Relaxed structures from a DFT study of a Ga vacancy near the interface of Al2O3 on As-terminated In0.5Ga0.5As(001)

They can include metastable forms and reference structures, such as a clean host or a free molecule. Learned potentials proposed many of the starting structures, and made any amorphous part.

A periodic cell (Al58As56Ga23H4In24O81, charge +1), relaxed in r2SCAN:
246
Lattice="11.849 0 0 0 11.7451 0 -0.5169 -0.4714 31.2563" pbc="T T T"
As 0.948 0.756 0.245
As 7.951 2.077 0.234
As 4.163 4.746 0.224
As 8.148 7.77 0.273
As 10.714 4.909 0.431
H 5.274 5.775 0.375
As 0.741 6.566 0.518
As 9.639 9.731 0.641
As 3.511 9.393 0.65
In 0.004 2.802 1.564
In 5.844 8.766 1.558
Ga 2.696 11.516 1.606
In 5.763 2.993 1.691
Ga 8.562 0.039 1.754
Ga 2.681 5.759 1.936
Ga 9.054 5.995 1.881
In 11.75 8.679 1.889
As 4.154 1.352 3.027
As 10.134 1.431 3.117
As 7.442 4.462 3.121
As 4.246 7.25 3.202
As 7.309 10.207 3.233
As 1.477 4.14 3.319
As 1.451 10.201 3.321
As 10.208 7.341 3.52
In 5.715 -0.025 4.643
Ga 8.745 2.879 4.577
In 11.653 -0.051 4.694
Ga 2.905 2.75 4.711
In 5.787 5.778 4.702
Ga 2.871 8.71 4.681
In -0.055 5.697 4.77
Ga 8.745 8.809 4.78
As 7.39 1.407 6.085
As 1.489 1.321 6.215
As 4.234 4.257 6.172
As 10.101 4.281 6.151
As 1.514 7.255 6.161
As 7.383 7.281 6.17
As 4.173 10.232 6.161
As 10.134 10.23 6.237
Ga 8.758 -0.023 7.602
In -0.127 2.84 7.624
In 5.829 2.817 7.64
Ga 2.886 5.804 7.568
Ga 8.773 5.8 7.593
In 5.82 8.807 7.596
In -0.047 8.749 7.664
Ga 2.814 11.577 7.743
As 4.301 7.218 8.994
As 10.157 1.349 9.105
As 4.182 1.411 9.131
As 7.476 4.286 9.064
As 1.484 4.398 9.075
As 10.12 7.31 9.108
As 7.4 10.268 9.078
As 1.576 10.01 9.296
Ga 8.809 2.831 10.549
In 11.507 5.587 10.48
In 5.862 5.754 10.463
In -0.067 -0.125 10.562
In 5.835 -0.018 10.573
Ga 2.808 2.927 10.553
Ga 8.7 8.771 10.562
Ga 3.115 8.42 10.769
As 1.405 1.5 11.994
As 4.105 4.526 11.978
As 7.327 7.288 11.989
As 4.31 10.171 11.988
As 10.039 10.29 12.008
As 7.332 1.554 12.053
As 10.117 4.205 12.159
As 2.604 6.479 12.601
Ga 2.836 -0.064 13.215
Ga 8.633 5.753 13.384
Ga 8.729 0.105 13.521
In 5.684 2.981 13.614
In 5.81 8.739 13.599
In 11.374 8.855 13.71
In -0.032 2.887 13.762
As 3.92 7.147 14.639
As 1.432 10.282 14.671
As 4.08 1.298 14.802
As 9.965 7.048 14.936
As 7.458 10.314 14.913
As 7.312 4.465 15.061
As 10.13 1.406 15.156
As 1.551 4.295 15.25
Ga 2.778 8.833 16.106
In 5.596 -0.19 16.333
Ga 8.734 8.735 16.33
Ga 2.627 2.452 16.482
Ga 8.67 2.951 16.513
In -0.261 5.653 16.535
In 5.356 5.667 16.465
In -0.136 11.488 16.578
As 6.447 7.927 17.411
As 0.731 7.952 17.42
H 8.386 0.332 17.725
As 4.507 3.482 17.707
As 4.534 9.582 17.72
As 2.112 0.402 17.767
As 7.271 1.361 17.773
As 10.622 9.432 17.891
As 9.93 4.51 18.261
H 1.174 7.789 18.861
Al 2.974 3.941 19.408
O 9.593 -0.262 19.709
O 1.368 4.652 19.733
Al -0.2 3.73 19.848
O 6.822 5.9 19.783
Al 6.847 7.839 19.841
O -0.033 1.942 19.909
Al 1.536 1.017 20.027
Al 8.574 5.708 19.959
O 6.891 9.626 20.098
Al 7.425 1.734 20.211
O 4.53 0.328 20.286
O 8.714 7.489 20.365
Al 10.376 1.038 20.478
O 9.1 2.317 20.512
O 2.721 2.441 20.498
O 3.777 5.154 20.532
Al 8.315 10.648 20.471
O 6.039 2.768 20.705
Al 5.638 10.831 20.674
Al 4.439 1.935 20.757
Al 5.425 5.75 20.848
O 7.134 0.147 20.976
Al 2.091 5.829 21.018
O 5.402 7.524 21.043
O 1.108 -0.122 21.268
O 2.596 7.508 21.392
O 11.116 3.843 21.578
O 8.696 4.953 21.584
O 0.346 6.38 21.581
Al 9.806 8.229 21.633
O -0.342 8.884 21.823
O 9.087 9.853 21.849
Al 9.298 3.317 22
Al 4.101 8.314 21.999
O 4.722 10.028 22.022
O 10.473 0.732 22.26
Al 6.12 3.327 22.447
O 6.191 5.129 22.374
Al 1.045 7.844 22.372
Al 0.623 10.394 22.351
O 4.332 2.656 22.477
O 1.949 4.763 22.491
O 7.748 2.554 22.625
Al 0.143 4.983 22.614
Al 2.683 3.237 22.852
Al 7.879 5.893 22.904
O 9.254 7.148 22.964
O 1.909 9.39 23.013
Al 9.702 10.833 23.191
Al 11.376 1.837 23.329
O 1.209 2.42 23.334
Al 4.763 10.968 23.588
O 5.856 0.747 23.717
O 10.061 2.993 23.662
O 4.074 7.708 23.703
O 11.378 10.713 23.798
O 8.446 0.01 23.994
Al 7.447 1.466 23.989
O 3.507 0.504 24.127
O 1.201 7.293 24.075
O 7.059 7.06 24.203
O 6.06 3.153 24.293
O 11.413 5.159 24.306
Al 4.61 1.925 24.445
O 8.271 4.847 24.369
O 6.11 10.014 24.376
O 9.032 9.424 24.505
O 3.201 3.295 24.644
Al 8.786 7.702 24.605
Al 2.55 8.558 24.553
Al 5.368 7.178 24.772
O 3.739 9.952 24.848
Al 9.92 4.291 24.887
O -0.09 1.376 25.014
Al 7.7 10.437 24.961
Al 6.645 4.61 25.105
Al 1.466 2.357 25.241
O 5.091 5.476 25.27
Al 0.783 6.082 25.309
Al -0.174 -0.322 25.385
Al 2.99 -0.318 25.677
O 7.869 1.654 25.784
Al 3.584 4.613 25.828
O 2.438 5.879 25.933
O 9.548 6.949 25.945
O 1.321 10.721 25.929
Al 5.301 9.834 25.994
O 2.428 1.281 26.292
O 4.919 1.951 26.263
O 0.934 3.655 26.259
O 5.311 8.074 26.309
O 2.209 8.418 26.315
O 9.828 3.443 26.43
O 10.275 -0.002 26.471
Al 9.508 1.643 26.573
O 7.097 10.236 26.598
Al 6.537 2.306 26.762
O 6.795 4.072 26.751
O 0.27 6.693 26.895
O 4.394 11.095 26.877
Al 10.56 7.524 27.243
O 11.123 9.224 27.264
Al 1.114 9.532 27.341
Al 3.476 2.018 27.543
O 3.492 3.838 27.457
Al 2.112 6.96 27.473
Al 1.07 3.635 27.993
Al 5.186 7.594 28.042
Al 10.601 10.797 27.986
O 3.811 6.502 28.236
O 9.36 1.906 28.346
Al 9.667 3.684 28.275
Al 6.736 4.825 28.35
Al 7.674 9.991 28.262
O 6.882 1.995 28.425
O 6.57 6.561 28.438
O 8.398 8.438 28.365
O 0.438 11.11 28.379
O 1.834 2.114 28.625
Al 4.733 11.198 28.645
O 11.319 4.074 28.697
O 1.654 5.266 28.713
O 1.755 8.424 28.663
O 9.031 11.089 28.729
O 8.444 4.883 28.768
O 10.325 6.729 28.841
O 4.685 9.135 28.776
O 4.435 1.317 28.905
Al 3.592 4.874 28.98
O 6.528 11.148 29.015
Al 8.427 6.837 29.102
Al 7.987 0.783 29.199
O 5.405 4.07 29.215
O 2.952 11.017 29.172
Al 1.533 0.439 29.345
Al -0.123 5.695 29.389
Al 3.043 9.256 29.58
Al 5.656 2.331 29.698
H 9.542 9.454 30.466

A periodic cell (Al58As56Ga23H4In24O81, charge +1), relaxed in r2SCAN:
246
Lattice="11.849 0 0 0 11.7451 0 -0.5169 -0.4714 31.2563" pbc="T T T"
As 0.954 0.723 0.248
As 4.156 4.695 0.219
As 7.967 2.062 0.255
As 8.148 7.734 0.279
As 10.69 4.84 0.431
H 5.265 5.72 0.398
As 0.713 6.505 0.528
As 3.507 9.343 0.649
As 9.636 9.694 0.651
In -0.004 2.752 1.584
In 5.834 8.716 1.572
Ga 2.687 11.459 1.618
In 5.759 2.935 1.707
Ga 8.559 -0.002 1.764
Ga 2.668 5.702 1.932
Ga 9.043 5.938 1.885
In 11.726 8.615 1.906
As 4.147 1.295 3.033
As 10.13 1.378 3.129
As 7.432 4.411 3.134
As 4.242 7.176 3.203
As 7.302 10.16 3.235
As 1.465 4.1 3.327
As 1.439 10.129 3.324
As 10.178 7.284 3.537
Ga 8.743 2.827 4.59
Ga 2.904 2.711 4.707
In 5.78 5.714 4.729
Ga 2.859 8.627 4.675
In 11.642 11.622 4.694
In 5.704 11.657 4.655
In -0.078 5.644 4.789
Ga 8.705 8.747 4.8
As 7.381 1.353 6.088
As 4.179 10.123 6.145
As 1.485 1.275 6.171
As 4.224 4.199 6.198
As 10.087 4.223 6.174
As 1.509 7.185 6.179
As 7.367 7.213 6.213
As 10.105 10.172 6.236
Ga 8.728 -0.087 7.609
In -0.102 2.792 7.615
Ga 2.84 5.707 7.621
Ga 8.781 5.745 7.645
In -0.101 8.661 7.646
Ga 2.828 11.532 7.643
In 5.841 2.763 7.659
In 5.757 8.679 7.656
As 4.223 1.249 9.083
As 10.129 1.332 9.065
As 1.505 4.247 9.098
As 7.405 4.296 9.106
As 4.189 7.157 9.105
As 7.387 10.156 9.078
As 10.202 7.172 9.162
As 1.484 10.092 9.184
Ga 2.956 2.804 10.522
Ga 8.79 2.818 10.5
Ga 8.767 8.69 10.508
In -0.136 -0.111 10.562
In 5.835 -0.142 10.602
In 5.672 5.599 10.594
Ga 2.856 8.563 10.622
In -0.041 5.661 10.671
As 7.357 7.156 11.931
As 1.447 1.435 11.967
As 7.434 1.423 12.009
As 10.055 10.216 12.001
As 10.112 4.224 12.06
As 4.024 4.306 12.101
As 4.188 10.081 12.056
As 1.488 7.192 12.271
Ga 2.758 -0.106 13.346
In 6.186 9 13.3
In 5.738 2.86 13.385
Ga 8.7 5.722 13.42
Ga 8.882 0.105 13.487
In 11.592 8.734 13.463
In -0.02 2.934 13.574
As 2.811 6.402 14.312
As 4.141 1.301 14.761
As 1.347 10.275 14.783
As 9.975 7.173 14.867
As 7.333 4.327 14.969
As 7.507 10.473 14.967
As 10.262 1.45 15.148
As 1.395 4.493 15.252
Ga 2.58 8.491 15.917
Ga 2.779 2.611 16.346
Ga 8.795 8.819 16.251
In 5.445 11.486 16.385
Ga 8.661 2.852 16.458
In -0.092 -0.221 16.631
In 11.391 5.828 16.61
In 5.823 5.534 16.758
As 6.543 7.962 17.379
As 0.632 8.015 17.535
As 4.428 9.312 17.515
H 8.328 0.242 17.726
As 2.121 0.672 17.737
As 7.236 1.297 17.775
As 4.55 3.5 17.753
As 10.554 9.518 17.935
As 9.89 4.47 18.276
H 1.062 7.815 18.974
Al 2.984 3.959 19.44
O 9.589 -0.193 19.722
O 1.381 4.68 19.739
O 6.815 5.92 19.762
Al 6.857 7.882 19.84
Al -0.198 3.778 19.865
Al 1.543 1.085 20.045
O -0.027 1.994 19.952
Al 8.572 5.728 19.971
O 6.886 9.674 20.085
Al 7.447 1.751 20.21
O 4.556 0.342 20.286
O 8.705 7.512 20.373
Al 10.383 1.087 20.503
O 9.107 2.362 20.527
O 3.791 5.185 20.538
Al 8.332 10.679 20.47
O 2.743 2.483 20.565
O 6.058 2.783 20.713
Al 5.676 10.878 20.735
Al 4.462 1.944 20.785
Al 5.436 5.784 20.861
O 7.163 0.177 21.017
Al 2.104 5.861 21.032
O 5.421 7.559 21.043
O 1.127 -0.107 21.238
O 2.616 7.537 21.401
O 11.113 3.902 21.589
O 8.689 4.984 21.595
O 0.366 6.411 21.591
Al 9.818 8.255 21.636
O -0.328 8.913 21.824
O 9.1 9.88 21.846
Al 9.307 3.356 22.021
Al 4.118 8.342 22.013
O 4.743 10.055 22.046
O 10.49 0.764 22.274
Al 0.64 10.427 22.347
O 6.199 5.157 22.379
Al 1.061 7.877 22.38
O 4.36 2.672 22.495
Al 6.14 3.352 22.459
O 1.964 4.785 22.496
O 7.766 2.584 22.647
Al 0.16 5.017 22.632
Al 2.696 3.249 22.842
Al 7.887 5.924 22.924
O 9.272 7.174 22.968
O 1.925 9.421 23.017
Al 9.713 10.852 23.202
O 1.22 2.439 23.335
Al 11.386 1.863 23.353
Al 4.78 10.989 23.617
O 5.872 0.768 23.726
O 10.079 3.027 23.677
O 4.092 7.729 23.711
O 11.395 10.741 23.798
O 8.462 0.036 24.004
Al 7.459 1.491 24.006
O 3.522 0.523 24.139
O 1.216 7.323 24.08
O 7.075 7.097 24.202
O 6.076 3.173 24.304
O 11.429 5.19 24.321
O 8.282 4.875 24.385
O 6.131 10.04 24.395
Al 4.625 1.947 24.457
O 9.051 9.453 24.503
O 3.213 3.312 24.646
Al 8.806 7.73 24.611
Al 2.565 8.584 24.564
Al 5.384 7.196 24.783
Al 9.936 4.321 24.91
O 3.757 9.971 24.86
O -0.068 1.395 25.028
Al 7.721 10.464 24.978
Al 6.662 4.619 25.129
Al 1.489 2.377 25.249
O 5.11 5.493 25.278
Al 0.799 6.114 25.319
Al -0.157 -0.304 25.395
Al 3.007 -0.3 25.692
O 7.88 1.667 25.803
Al 3.597 4.63 25.836
O 2.454 5.899 25.937
O 9.567 6.973 25.946
O 1.338 10.733 25.929
Al 5.324 9.849 26.014
O 2.446 1.298 26.303
O 4.935 1.967 26.273
O 0.953 3.671 26.267
O 5.328 8.089 26.318
O 2.227 8.434 26.324
O 9.839 3.461 26.447
O 10.29 0.017 26.479
Al 9.52 1.661 26.592
O 7.122 10.246 26.612
Al 6.549 2.314 26.789
O 6.809 4.08 26.769
O 0.284 6.717 26.904
O 4.413 11.112 26.889
Al 10.569 7.544 27.257
O 11.138 9.243 27.271
Al 1.13 9.548 27.349
O 3.506 3.852 27.464
Al 2.13 6.974 27.486
Al 3.491 2.032 27.559
Al 1.09 3.649 28.002
Al 10.621 10.817 27.998
Al 5.203 7.606 28.053
O 3.828 6.514 28.244
Al 9.685 3.696 28.304
Al 7.698 9.999 28.279
O 9.376 1.918 28.363
O 6.897 2.006 28.45
Al 6.753 4.839 28.365
O 6.588 6.575 28.439
O 8.423 8.444 28.37
O 0.462 11.127 28.376
O 1.852 2.126 28.637
O 11.341 4.088 28.705
O 1.671 5.288 28.713
O 1.769 8.439 28.668
O 9.051 11.099 28.742
Al 4.75 11.209 28.659
O 8.461 4.898 28.777
O 10.343 6.74 28.849
O 4.702 9.148 28.78
O 4.454 1.329 28.914
Al 3.611 4.885 28.992
O 6.547 11.154 29.024
Al 8.445 6.846 29.117
Al 8.001 0.789 29.222
O 5.421 4.085 29.226
O 2.973 11.026 29.19
Al 1.552 0.448 29.362
Al -0.098 5.711 29.389
Al 3.06 9.263 29.592
Al 5.666 2.345 29.725
H 9.55 9.417 30.479

A periodic cell (Al58As56Ga23H4In24O81, charge +2, net moment 1 μB), relaxed in r2SCAN:
246
Lattice="11.849 0 0 0 11.7451 0 -0.5169 -0.4714 31.2563" pbc="T T T"
As 7.946 2.07 0.229
As 4.142 4.712 0.203
As 0.944 0.754 0.257
As 8.169 7.732 0.281
As 10.688 4.886 0.41
H 5.229 5.764 0.36
As 0.705 6.55 0.456
As 9.623 9.722 0.63
As 4.02 9.953 0.646
In -0.013 2.812 1.569
Ga 8.561 0.041 1.74
In 5.777 3.008 1.669
In 6.004 8.653 1.704
Ga 2.66 11.696 1.746
Ga 2.62 5.716 1.87
Ga 9.072 5.975 1.899
In 11.715 8.645 1.864
As 4.192 1.424 3.09
As 10.123 1.436 3.102
As 7.443 4.465 3.113
As 4.167 7.252 3.128
As 1.45 4.16 3.322
As 1.459 10.153 3.273
As 7.359 10.238 3.285
As 10.203 7.343 3.537
In 11.659 -0.06 4.646
Ga 8.749 2.885 4.588
In 5.722 -0.023 4.68
Ga 2.913 2.82 4.724
In 5.786 5.807 4.663
Ga 2.864 8.707 4.692
In -0.069 5.709 4.803
Ga 8.756 8.821 4.82
As 1.489 1.349 6.131
As 7.396 1.423 6.098
As 4.25 4.306 6.172
As 10.085 4.279 6.168
As 1.526 7.247 6.183
As 7.364 7.288 6.169
As 4.187 10.204 6.152
As 10.146 10.257 6.23
Ga 2.824 -0.104 7.633
Ga 8.751 -0.019 7.621
In -0.11 2.831 7.606
Ga 2.864 5.767 7.628
Ga 8.757 5.809 7.617
In -0.08 8.741 7.648
In 5.787 8.755 7.645
In 5.853 2.857 7.656
As 4.223 1.365 9.086
As 10.135 1.395 9.089
As 1.479 4.313 9.073
As 7.425 4.355 9.119
As 4.202 7.247 9.07
As 10.163 7.254 9.095
As 1.489 10.211 9.149
As 7.402 10.233 9.078
Ga 2.865 2.866 10.537
Ga 8.792 8.764 10.517
In 5.826 -0.066 10.596
In -0.126 -0.046 10.597
Ga 8.818 2.885 10.552
In -0.077 5.786 10.609
In 5.725 5.758 10.57
Ga 2.806 8.629 10.561
As 1.466 1.466 12.034
As 7.449 1.453 12.02
As 4.18 4.293 12.046
As 7.416 7.215 11.952
As 4.194 10.117 12.001
As 10.127 10.219 12.036
As 10.173 4.286 12.074
As 1.588 7.156 12.107
In 6.192 9.061 13.27
Ga 2.803 -0.117 13.378
In -0.146 8.632 13.428
Ga 8.921 0.125 13.519
In 5.81 2.857 13.542
Ga 8.707 5.714 13.454
In 0.047 3.022 13.65
As 4.138 1.303 14.822
As 1.419 10.191 14.795
As 3.089 6.28 14.902
As 10.019 7.163 14.869
As 7.299 4.422 15.049
As 7.54 10.457 14.969
As 10.284 1.501 15.162
As 1.495 4.416 15.5
Ga 2.66 8.547 16.152
Ga 8.757 8.751 16.279
In 5.522 -0.245 16.395
In 5.308 5.627 16.443
Ga 8.66 2.915 16.488
Ga 2.812 2.478 16.555
In -0.095 11.481 16.604
In 11.404 5.824 16.656
As 6.492 7.859 17.368
As 0.62 8.016 17.604
As 4.528 9.396 17.637
H 8.387 0.262 17.699
As 2.111 0.503 17.811
As 7.282 1.302 17.768
As 4.61 3.452 17.847
As 10.526 9.51 17.939
As 9.892 4.452 18.287
H 1.008 7.82 19.054
Al 2.972 3.922 19.458
O 9.555 -0.245 19.727
O 1.364 4.635 19.745
O 6.804 5.891 19.797
Al 6.832 7.824 19.831
Al -0.208 3.719 19.866
O -0.037 1.932 19.955
Al 8.554 5.692 19.972
Al 1.532 1.022 20.091
O 6.866 9.614 20.086
Al 7.442 1.702 20.209
O 4.526 0.315 20.272
O 8.705 7.473 20.366
Al 10.366 1.028 20.501
O 9.102 2.312 20.523
Al 8.299 10.625 20.479
O 2.708 2.454 20.641
O 3.767 5.147 20.566
Al 4.467 1.925 20.749
O 6.069 2.748 20.71
Al 5.631 10.824 20.697
Al 5.416 5.743 20.872
O 7.124 0.127 20.998
Al 2.079 5.82 21.047
O 5.39 7.517 21.051
O 1.112 -0.154 21.29
O 2.582 7.497 21.421
O 11.099 3.844 21.586
O 8.681 4.936 21.592
O 0.34 6.364 21.607
Al 9.798 8.21 21.637
O -0.351 8.865 21.851
O 9.077 9.833 21.854
Al 9.293 3.307 22.012
Al 4.091 8.299 22.015
O 4.705 10.017 22.032
O 10.465 0.702 22.274
O 6.187 5.113 22.391
Al 1.032 7.821 22.415
Al 0.618 10.37 22.377
O 4.371 2.617 22.489
Al 6.136 3.307 22.454
O 1.938 4.725 22.498
O 7.756 2.531 22.643
Al 0.139 4.96 22.631
Al 2.671 3.163 22.746
Al 7.874 5.878 22.912
O 9.248 7.13 22.968
O 1.891 9.363 23.057
Al 9.697 10.809 23.202
Al 11.368 1.805 23.343
O 1.202 2.374 23.312
Al 4.755 10.943 23.602
O 5.856 0.712 23.741
O 10.061 2.969 23.668
O 4.067 7.691 23.72
O 11.373 10.703 23.82
O 8.44 -0.015 24.002
Al 7.443 1.441 23.998
O 3.499 0.477 24.127
O 1.196 7.256 24.117
O 7.058 7.04 24.215
O 6.069 3.125 24.306
O 11.404 5.136 24.319
Al 4.602 1.907 24.427
O 8.272 4.83 24.374
O 6.099 9.975 24.381
O 9.025 9.405 24.514
O 3.188 3.265 24.611
Al 8.782 7.684 24.607
Al 2.542 8.526 24.585
Al 5.366 7.158 24.779
Al 9.914 4.265 24.888
O 3.729 9.929 24.87
O -0.088 1.375 25.035
Al 7.687 10.414 24.961
Al 6.646 4.592 25.103
Al 1.485 2.359 25.208
O 5.09 5.453 25.267
Al 0.793 6.009 25.338
Al -0.169 -0.325 25.4
Al 2.98 -0.333 25.681
O 7.875 1.63 25.791
Al 3.581 4.581 25.797
O 2.464 5.873 25.948
O 9.544 6.935 25.949
Al 5.29 9.814 26.001
O 1.315 10.706 25.961
O 0.955 3.678 26.226
O 2.418 1.272 26.284
O 4.911 1.927 26.257
O 5.308 8.053 26.32
O 9.831 3.423 26.435
O 2.205 8.403 26.361
O 10.279 -0.019 26.484
Al 9.511 1.624 26.575
O 7.082 10.23 26.602
Al 6.532 2.287 26.745
O 6.795 4.051 26.749
O 0.276 6.644 26.933
O 4.382 11.075 26.891
Al 10.567 7.503 27.229
O 11.124 9.198 27.283
O 3.492 3.816 27.441
Al 1.108 9.516 27.37
Al 3.478 1.998 27.523
Al 2.131 6.93 27.486
Al 1.078 3.621 27.969
Al 5.197 7.568 28.045
Al 10.588 10.774 27.992
Al 9.669 3.669 28.273
Al 6.738 4.792 28.347
O 3.819 6.487 28.263
Al 7.653 9.988 28.267
O 9.358 1.892 28.353
O 6.872 1.977 28.414
O 6.575 6.529 28.438
O 8.354 8.432 28.389
O 0.422 11.084 28.412
O 1.821 2.097 28.612
Al 4.727 11.197 28.648
O 11.326 4.07 28.673
O 1.671 5.245 28.699
O 1.747 8.391 28.717
O 9.019 11.076 28.733
O 8.444 4.861 28.769
O 10.302 6.722 28.825
O 4.681 9.099 28.793
O 4.417 1.301 28.906
Al 3.601 4.843 28.963
O 6.513 11.141 29.026
Al 8.413 6.816 29.073
Al 7.988 0.78 29.19
O 5.4 4.049 29.213
O 2.938 10.991 29.175
Al 1.523 0.432 29.343
Al -0.109 5.707 29.307
Al 3.047 9.234 29.563
Al 5.65 2.31 29.686
H 9.511 9.427 30.449

A periodic cell (Al58As56Ga23H4In24O81, charge +2, net moment 1 μB), relaxed in r2SCAN:
246
Lattice="11.849 0 0 0 11.7451 0 -0.5169 -0.4714 31.2563" pbc="T T T"
As 0.912 0.786 0.246
As 7.931 2.103 0.226
As 4.134 4.763 0.218
As 8.144 7.77 0.274
As 10.666 4.943 0.419
H 5.223 5.813 0.375
As 0.683 6.611 0.473
As 9.591 9.762 0.638
As 3.959 9.963 0.657
In 11.806 2.85 1.559
Ga 8.536 0.086 1.749
In 5.752 3.049 1.682
In 5.976 8.705 1.691
Ga 2.614 -0.016 1.755
Ga 2.593 5.772 1.873
Ga 9.034 6.022 1.905
In 11.678 8.704 1.893
As 4.144 1.47 3.095
As 10.088 1.494 3.111
As 7.402 4.517 3.131
As 4.121 7.321 3.129
As 1.41 4.211 3.31
As 1.403 10.231 3.312
As 7.316 10.287 3.282
As 10.158 7.386 3.548
Ga 8.711 2.937 4.607
In 5.678 0.022 4.678
In 11.616 0.035 4.695
Ga 2.863 2.887 4.724
In 5.721 5.864 4.669
Ga 2.81 8.768 4.705
In 11.723 5.734 4.807
Ga 8.704 8.872 4.819
As 7.338 1.478 6.098
As 1.408 1.508 6.18
As 10.028 4.335 6.206
As 4.18 4.368 6.191
As 1.47 7.284 6.176
As 7.304 7.336 6.168
As 4.125 10.276 6.165
As 10.091 10.308 6.224
Ga 2.77 0.033 7.6
Ga 8.699 0.034 7.607
Ga 2.76 5.802 7.648
Ga 8.678 5.852 7.647
In 11.651 8.715 7.622
In 5.745 8.819 7.637
In 5.784 2.904 7.655
In 11.702 3.007 7.749
As 1.375 10.3 9.021
As 10.084 1.44 9.079
As 4.136 1.464 9.115
As 7.325 4.388 9.145
As 4.169 7.237 9.083
As 10.067 7.272 9.121
As 7.337 10.308 9.068
As 1.371 4.568 9.289
Ga 3.075 9.062 10.189
Ga 8.778 2.931 10.54
Ga 8.7 8.809 10.501
In 5.794 0.023 10.584
In 11.624 -0.044 10.586
Ga 2.739 2.931 10.567
In 5.715 5.819 10.674
In -0.099 6.221 10.944
As 1.404 1.428 11.996
As 7.439 1.471 12.021
As 10.178 4.315 12.017
As 7.394 7.26 12.01
As 4.254 10.131 11.984
As 10.107 10.158 12.022
As 4.159 4.244 12.163
In -0.095 8.309 13.039
Ga 2.755 -0.175 13.285
Ga 8.7 5.671 13.422
Ga 8.793 -0.036 13.463
As 2.538 5.612 13.499
In -0.177 2.814 13.587
In 5.853 2.79 13.636
In 5.78 8.592 13.564
As 1.372 10.007 14.552
As 4.167 1.158 14.765
As 10.069 7.122 14.778
As 4.034 6.97 14.906
As 7.439 10.238 14.859
As 10.156 1.309 15.12
As 7.379 4.374 15.079
As 1.451 4.122 15.227
Ga 2.816 8.785 16.135
Ga 8.837 8.721 16.232
Ga 2.85 2.354 16.447
In -0.071 11.347 16.438
In 5.647 11.463 16.363
Ga 8.732 2.865 16.5
In 11.527 5.757 16.467
In 5.566 5.611 16.605
As 6.594 7.905 17.439
As 0.769 7.938 17.454
H 8.437 0.251 17.733
As 2.105 0.394 17.702
As 4.611 9.488 17.74
As 7.329 1.288 17.769
As 4.586 3.434 17.761
As 10.648 9.411 17.875
As 9.994 4.466 18.224
H 1.143 7.691 18.902
Al 3.007 3.913 19.413
O 9.624 -0.296 19.718
O 1.404 4.629 19.73
Al -0.157 3.699 19.843
O 6.863 5.867 19.794
O -0.002 1.91 19.899
Al 8.621 5.679 19.947
Al 6.9 7.816 19.862
Al 1.561 0.977 19.997
O 6.924 9.597 20.132
Al 7.458 1.698 20.205
O 4.561 0.291 20.277
O 8.763 7.456 20.367
Al 10.408 1.008 20.472
O 9.132 2.291 20.501
O 2.745 2.399 20.474
O 3.811 5.127 20.535
Al 8.345 10.621 20.487
Al 4.47 1.906 20.727
O 6.074 2.735 20.699
Al 5.67 10.803 20.687
Al 5.461 5.722 20.852
O 7.165 0.122 20.991
Al 2.123 5.805 21.022
O 5.442 7.493 21.058
O 1.138 -0.167 21.237
O 2.628 7.48 21.407
O 11.149 3.811 21.57
O 8.736 4.925 21.574
O 0.377 6.356 21.586
Al 9.844 8.199 21.637
O -0.309 8.855 21.831
O 9.12 9.821 21.86
Al 9.326 3.286 21.991
Al 4.135 8.283 22.007
O 4.741 10.001 22.03
O 10.504 0.708 22.256
Al 0.652 10.368 22.344
Al 6.145 3.293 22.439
O 6.224 5.096 22.377
Al 1.075 7.816 22.388
O 4.355 2.622 22.462
O 1.974 4.729 22.488
O 7.775 2.527 22.623
Al 0.168 4.954 22.609
Al 2.709 3.203 22.844
Al 7.909 5.863 22.893
O 9.279 7.121 22.966
O 1.927 9.365 23.032
Al 9.73 10.804 23.197
Al 11.399 1.812 23.326
O 1.236 2.384 23.335
Al 4.779 10.941 23.59
O 5.878 0.717 23.723
O 10.085 2.968 23.654
O 4.095 7.69 23.717
O 11.408 10.697 23.8
O 8.471 -0.018 23.993
Al 7.472 1.435 23.979
O 3.526 0.478 24.132
O 1.225 7.264 24.096
O 7.081 7.032 24.205
O 6.076 3.128 24.289
O 11.435 5.133 24.301
Al 4.632 1.898 24.438
O 8.294 4.821 24.361
O 6.126 9.983 24.38
O 9.051 9.4 24.517
O 3.223 3.274 24.639
Al 8.801 7.677 24.6
Al 2.568 8.532 24.57
Al 5.394 7.163 24.778
Al 9.939 4.265 24.873
O 3.753 9.93 24.864
O -0.081 1.367 25.023
Al 7.716 10.414 24.96
Al 6.664 4.593 25.088
Al 1.482 2.345 25.235
O 5.111 5.46 25.269
Al 0.807 6.033 25.317
Al -0.154 -0.335 25.386
Al 3.002 -0.337 25.681
O 7.894 1.634 25.775
Al 3.608 4.594 25.818
O 2.468 5.865 25.944
O 9.558 6.927 25.944
Al 5.315 9.82 25.998
O 1.332 10.707 25.952
O 0.957 3.657 26.247
O 2.437 1.266 26.291
O 4.933 1.925 26.26
O 5.331 8.06 26.32
O 2.221 8.403 26.347
O 9.85 3.425 26.423
O 10.293 -0.024 26.473
Al 9.532 1.625 26.562
O 7.104 10.241 26.6
Al 6.555 2.288 26.739
O 6.808 4.053 26.738
O 0.288 6.657 26.91
O 4.399 11.071 26.894
Al 10.58 7.503 27.222
O 11.136 9.2 27.273
Al 1.121 9.515 27.357
Al 3.491 2.003 27.53
O 3.509 3.821 27.452
Al 2.134 6.931 27.478
Al 1.08 3.624 27.986
Al 5.204 7.574 28.045
Al 10.602 10.776 27.985
O 9.372 1.896 28.34
Al 9.677 3.674 28.258
Al 6.745 4.794 28.339
O 3.825 6.489 28.253
Al 7.669 9.994 28.266
O 6.889 1.981 28.408
O 6.582 6.532 28.435
O 8.366 8.437 28.384
O 0.435 11.086 28.405
O 1.835 2.102 28.619
O 11.327 4.071 28.689
O 1.669 5.254 28.707
O 1.756 8.396 28.705
O 9.035 11.083 28.731
Al 4.739 11.198 28.652
O 8.452 4.865 28.758
O 10.312 6.725 28.818
O 4.684 9.1 28.802
O 4.433 1.304 28.908
Al 3.609 4.852 28.973
O 6.527 11.144 29.028
Al 8.42 6.82 29.067
Al 8.004 0.788 29.189
O 5.411 4.054 29.219
O 2.947 11 29.178
Al 1.528 0.437 29.344
Al -0.114 5.707 29.334
Al 3.047 9.242 29.564
Al 5.667 2.314 29.681
H 9.495 9.47 30.462
